Calculated properties

Task: estimate the r²SCAN result for LaYCu$_{2}$ (space group Fm$\bar{3}$m).
Answer: ΔE$_{f}$ -0.2 eV atom⁻¹

Task: estimate the PBEsol result for Au$_{3}$GaBi$_{2}$ (space group I4/mmm).
Answer: calculated electronic band gap 0.0 eV

Q: What does evGW0@r2SCAN give for AsF$_{4}$ (space group P1) (at 6 GPa)?
A: The calculated lowest direct band-gap energy E$_{dir}$ is 8.882 eV.

Q: What does PBEsol give for MoPt (space group P4/mmm) (remark: without LO-TO splitting)?
A: The highest Γ-point phonon frequency is 190 1/cm.

Task: estimate the PBEsol result for BaCaZnAg (space group Amm2).
Answer: electron-phonon resistivity at 300 K 31 μΩ cm

Task: estimate the PBEsol result for GeSiCSn (space group Cc) (at 2.5 GPa).
Answer: minimum optical phonon frequency ω$_{min}$ at the Γ point (imaginary modes negative) 89.68 1/cm

Task: estimate the LDA result for TiAgF$_{6}$ (space group P$\bar{1}$) ((001)-plane biaxial strain: +0.5%).
Answer: net magnetic moment μ 0.1 Bohr magnetons per atom

Task: estimate the r2SCAN+D3(BJ) result for TiSTe (space group P-6m2) (at 4.5 GPa).
Answer: volume 21 Å³ per atom